DFT results

Interstitial Na in Na8Ba3SrMg4(PO4)8 [P-3] was studied in r²SCAN, where its binding energy of one added Na atom equals -3.67 eV, its voltage for one added Na atom equals -3.67 V, its volume that one added Na atom takes up equals 39.3 Å³, its change of the cell's net moment with one Na atom added equals 0.94 μB and its voltage at which the first Na enters equals -3.67 V.

The Na self-interstitial (Na_{i}) in NaGaSi2O6 [I41/a, No. 88] was studied in r²SCAN, where its binding energy of one added Na atom equals -0.64 eV, its volume that one added Na atom takes up equals 11.8 Å³, its voltage for one added Na atom equals -0.64 V, its change of the cell's net moment with one Na atom added equals 0.00 μB and its voltage at which the first Na enters equals -0.64 V.

Within r²SCAN, the Na self-interstitial (Na_{i}) in Na3Al2(PO4)3 [Ia-3d, No. 230] is found to have a binding energy of one added Na atom of -4.50 eV, a voltage for one added Na atom of -4.50 V, a volume that one added Na atom takes up of 17.7 Å³, a change of the cell's net moment with one Na atom added of 0.00 μB and a voltage at which the first Na enters of -4.50 V.

The Na self-interstitial (Na_{i}) in Na2Si3O7 [P-421m, No. 113] was studied in r²SCAN, where its binding energy of one added Na atom equals -1.61 eV, its voltage for one added Na atom equals -1.61 V, its volume that one added Na atom takes up equals 22.8 Å³ and its change of the cell's net moment with one Na atom added equals 0.00 μB.